O vacancy capturing one H in amorphous Sn-Zn-O (Sn:Zn = 2:1), no. of sampled sites that can trap electrons: 6, Fermi level position: CBM by HSE06 (relaxed in HSE06) (remark: a learned potential made the glass; not checked against measurements) -> fraction of sites for which q = +1 is the stable charge state 100 %